{"compound": "PbCO3", "space_group": "R3m", "system": "gap: HSE06, wavelength: 589, thickness: 500", "method": "an independent-particle absorption spectrum with spin-orbit coupling (PBE, with HSE06's shift)", "Abbe number including spin–orbit coupling": 26.4}